Calculations on an arsenic-on-oxygen substitution (As_O) in m-HfO2 (O site surrounded by 3 Hf atoms averaging 2.08 Å away, m_tot(q = +1) = 0 μB, m_tot(q = 0) = 1 μB) with HISS (remark: it has rearranged away from the named sites; a lower electronic state was found; one charge is never the lowest (negative U); such barriers missed their lab check, and real ones can be far lower) yield an activation barrier for capture of an electron at charge +1, Marcus model of 0.03 eV. Calculations on interstitial Ta in 4H-SiC [P63mc] (net spin 1 μB at charge +2 and 0 μB at charge +1) with HISS (remark: such barriers missed their lab check, and real ones can be far lower) yield an activation barrier for capture of an electron at charge +2, Marcus model of 1.16 eV and a hole capture barrier from Marcus theory (initial charge state +1) of 1.96 eV. With DD-r²SCAN, we obtain for the indium–vacancy pair (V_Si–In_Si) in Si (N↑ − N↓ equivalent to 1 μB at q = 0 and 2 μB at q = -1) (remark: it has rearranged away from the named sites; the spin is unsure; other motions may carry the capture; such barriers missed their lab check, and real ones can be far lower) a hole capture barrier from Marcus theory (initial charge state -1) of 2.28 eV.